Calculated properties

Task: estimate the r²SCAN + SOC result for holes in elpasolite Cs2NaYBr6 [Fm-3m].
Answer: Seebeck coefficient at 900 K (doping 1e+18 per cm³) 789 μV/K, Seebeck coefficient at 900 K (doping 1e+19 per cm³) 590 μV/K, Seebeck coefficient at 900 K (doping 1e+20 per cm³) 392 μV/K and Seebeck coefficient at 900 K (doping 1e+21 per cm³) 197 μV/K

Task: estimate the HSE06 + SOC result for conduction-band electrons in monoclinic CaSc2Se4 [#10].
Answer: Seebeck coefficient at 900 K (doping 1e+18 per cm³) -632 μV/K, Seebeck coefficient at 900 K (doping 1e+19 per cm³) -434 μV/K, Seebeck coefficient at 900 K (doping 1e+20 per cm³) -246 μV/K and Seebeck coefficient at 900 K (doping 1e+21 per cm³) -102 μV/K

Task: estimate the HSE06 + SOC result for conduction-band electrons in rhombohedral MgSSeZn [#160].
Answer: Seebeck coefficient at 900 K (doping 1e+18 per cm³) -421 μV/K, Seebeck coefficient at 900 K (doping 1e+19 per cm³) -230 μV/K and Seebeck coefficient at 900 K (doping 1e+20 per cm³) -82 μV/K

Q: What does r²SCAN + SOC give for electrons in Y2Mo3O12 [Pba2]?
A: The Seebeck coefficient at 900 K (doping 1e+18 per cm³) is -712 μV/K, the Seebeck coefficient at 900 K (doping 1e+19 per cm³) is -513 μV/K, the Seebeck coefficient at 900 K (doping 1e+20 per cm³) is -315 μV/K and the Seebeck coefficient at 900 K (doping 1e+21 per cm³) is -120 μV/K.

Q: What does HSE06 + SOC give for p-type transport in orthorhombic AlLa3O6 [#36]?
A: The Seebeck coefficient at 900 K (doping 1e+18 per cm³) is 798 μV/K, the Seebeck coefficient at 900 K (doping 1e+19 per cm³) is 599 μV/K, the Seebeck coefficient at 900 K (doping 1e+20 per cm³) is 402 μV/K and the Seebeck coefficient at 900 K (doping 1e+21 per cm³) is 209 μV/K.

Task: estimate the r²SCAN + SOC result for holes in zinc-blende BeS [F-43m].
Answer: Seebeck coefficient at 900 K (doping 1e+18 per cm³) 737 μV/K, Seebeck coefficient at 900 K (doping 1e+19 per cm³) 539 μV/K, Seebeck coefficient at 900 K (doping 1e+20 per cm³) 343 μV/K and Seebeck coefficient at 900 K (doping 1e+21 per cm³) 161 μV/K

Task: estimate the HSE06 + SOC result for conduction-band electrons in cubic ordered Cd0.25Zn0.75S [#215].
Answer: Seebeck coefficient at 900 K (doping 1e+18 per cm³) -430 μV/K, Seebeck coefficient at 900 K (doping 1e+19 per cm³) -238 μV/K and Seebeck coefficient at 900 K (doping 1e+20 per cm³) -87 μV/K

Task: estimate the HSE06 + SOC result for p-type transport in monoclinic AgGaTe3Zn [#8].
Answer: Seebeck coefficient at 900 K (doping 1e+18 per cm³) 530 μV/K, Seebeck coefficient at 900 K (doping 1e+19 per cm³) 408 μV/K, Seebeck coefficient at 900 K (doping 1e+20 per cm³) 223 μV/K and Seebeck coefficient at 900 K (doping 1e+21 per cm³) 73 μV/K